Simulation summary

| crystal | symmetry | case | theory | mean density of states in a window of roughly ±0.2 eV centred on E_F [states/eV per atom] |
|---|---|---|---|---|
| HfNbNiSi2(0 1 0) | C2/m | 3.8 Å thick film | HSE06 | 0.253 |